Simulation summary

Within r²SCAN, tetragonal Mg<sub>2</sub>Pd<sub>5</sub>Sb<sub>2</sub> (magnesium palladium antimonide) (space group P4/mmm, tetragonal) is found to have a formation enthalpy of -0.38 eV per atom.
Within r2SCAN+U+rVV10, monoclinic Tl<sub>2</sub>Co<sub>3</sub>F<sub>8</sub> (thallium cobalt fluoride) (space group C2/m, monoclinic) is found to have a formation enthalpy of -2.17 eV per atom.
C₃H₃F₃LiNO₃S (space group P2₁/c, No. 14) was studied in r2SCAN+rVV10, where its formation enthalpy equals -1.08 eV per atom.
monoclinic Ca<sub>4</sub>Pd<sub>2</sub>Au<sub>5</sub> intermetallic (space group P2/m, monoclinic) was studied in r²SCAN, where its formation enthalpy equals -0.74 eV per atom.
Within r2SCAN+rVV10, triclinic C<sub>16</sub>H<sub>16</sub>BeN<sub>2</sub>O<sub>3</sub> (space group P-1, triclinic) is found to have a formation enthalpy of -0.28 eV per atom.
Hf3Pt2Al4 (space group C2/m) was studied in r²SCAN, where its formation enthalpy equals -0.83 eV per atom.
CsK2CdH5 (space group I4/mcm) was studied in r²SCAN, where its formation enthalpy equals -0.25 eV per atom.
Within r2SCAN+rVV10, orthorhombic NaNdGa<sub>4</sub>Se<sub>8</sub> (sodium neodymium gallium selenide) (space group Fddd, orthorhombic) is found to have a formation enthalpy of -1.07 eV per atom.
Within r²SCAN, hexagonal K<sub>3</sub>LuGe<sub>2</sub>O<sub>7</sub> (space group P6<sub>3</sub>/mmc, hexagonal) is found to have a formation enthalpy of -2.34 eV per atom.
K2LiAsI6 (space group R-3) was studied in r2SCAN+rVV10, where its formation enthalpy equals -0.99 eV per atom.
tetragonal LaPd<sub>8</sub>Al<sub>4</sub> intermetallic (space group I4/mmm, tetragonal) was studied in r²SCAN, where its formation enthalpy equals -0.83 eV per atom.
triclinic PbCu<sub>4</sub>(AsO<sub>4</sub>)<sub>3</sub> (space group P-1, triclinic) was studied in r2SCAN+U, where its formation enthalpy equals -1.24 eV per atom.
Within r²SCAN, orthorhombic Sc<sub>4</sub>PtSnO (scandium platinum tin oxide) (space group Cmcm, orthorhombic) is found to have a formation enthalpy of -1.54 eV per atom.
Within r²SCAN, La2CuRhO6 (space group R-3) is found to have a formation enthalpy of -2.32 eV per atom.
Within r2SCAN+rVV10, hexagonal NaSrBi intermetallic (space group P-62m, hexagonal) is found to have a formation enthalpy of -0.92 eV per atom.
RbLiCdTe2 (space group I-4m2) was studied in r2SCAN+rVV10, where its formation enthalpy equals -1.02 eV per atom.
triclinic C<sub>12</sub>H<sub>20</sub>Cl<sub>2</sub>N<sub>2</sub>OPt (space group P-1, triclinic) was studied in r2SCAN+rVV10, where its formation enthalpy equals -0.23 eV per atom.
Within r²SCAN, triclinic Pd<sub>4</sub>Pt<sub>7</sub>In intermetallic (space group P-1, triclinic) is found to have a formation enthalpy of -0.13 eV per atom.
Within r²SCAN, rhombohedral BaMg<sub>4</sub>AgIn<sub>2</sub> intermetallic (space group R-3m, rhombohedral) is found to have a formation enthalpy of -0.22 eV per atom.
tetragonal LiZn<sub>2</sub>InS<sub>4</sub> (lithium zinc indium sulfide) (space group I-42m, tetragonal) was studied in r²SCAN, where its formation enthalpy equals -1.05 eV per atom.
Within r²SCAN, orthorhombic SrPtGa<sub>4</sub> intermetallic (space group Cmcm, orthorhombic) is found to have a formation enthalpy of -0.59 eV per atom.
Within r2SCAN+rVV10, RbTmSeS (space group R3m) is found to have a formation enthalpy of -2.10 eV per atom.
long-period superstructure epsilon-Cu<sub>3</sub>Sn was studied in r²SCAN, where its formation enthalpy equals 0.03 eV per atom. Experimentally, Cu3Sn (ε) has a formation enthalpy of -30 kJ/mol.
Within r²SCAN, ScV2Ru5B2 (space group Cmmm) is found to have a formation enthalpy of -0.54 eV per atom.
monoclinic La<sub>2</sub>Rh<sub>3</sub>Cu<sub>7</sub> intermetallic (space group P2/m, monoclinic) was studied in r²SCAN, where its formation enthalpy equals -0.34 eV per atom.
monoclinic KMgAsSe<sub>3</sub> (space group P2<sub>1</sub>/m, monoclinic) was studied in r2SCAN+rVV10, where its formation enthalpy equals -0.90 eV per atom.
triclinic Bi<sub>2</sub>O<sub>3</sub>(SeO<sub>4</sub>) (space group P1, triclinic) was studied in r²SCAN, where its formation enthalpy equals -0.79 eV per atom.
Within r²SCAN, Ba2ScSnO6 (space group Fm-3m) is found to have a formation enthalpy of -2.78 eV per atom.
Within r2SCAN+U, MnCr2AsO8 (space group Cmmm) is found to have a formation enthalpy of -1.89 eV per atom.
Within r²SCAN, LaCu2Ag2 (space group I4/mmm) is found to have a formation enthalpy of -0.13 eV per atom.
Within r2SCAN+rVV10, K2LiInAs2 (space group Cmce) is found to have a formation enthalpy of -0.72 eV per atom.
Within r2SCAN+rVV10, trigonal Ba<sub>3</sub>P<sub>2</sub>S<sub>8</sub> (barium orthothiophosphate) (space group P-3m1, trigonal) is found to have a formation enthalpy of -1.51 eV per atom.